According to r2SCAN, Zn2Hg2S3Se [Cm] has an E_f of -0.57 eV atom⁻¹.
According to r2SCAN, Ag2AlTe3 [Cc] has an E_f of -0.27 eV atom⁻¹.
According to MACE-MPA-0 (machine-learned potential), β′-Mg9Si5 has an E_f of -0.05 eV atom⁻¹.
At the HSE06 level, a 2D form of TlOsOCl4 [C2/m] (1 monolayer) (remark: doubtful: it includes the strain energy of another functional's geometry) shows an E_f of -0.73 eV atom⁻¹.
According to revTPSS, ZrHfY4As5P [Cm] (remark: doubtful: it includes the strain energy of another functional's geometry) has an E_f of -1.51 eV atom⁻¹.
According to PET-OMat-S (machine-learned potential), cobalt nickel boride (CoNiB) [Fdd2] has an E_f of -0.21 eV atom⁻¹.
According to r2SCAN, Ag3AsSe4 [Pmn21] has an E_f of -0.11 eV atom⁻¹.
At the PBEsol level, CaMgLa4Zn6 intermetallic [I4/mmm] shows an E_f of -0.23 eV atom⁻¹.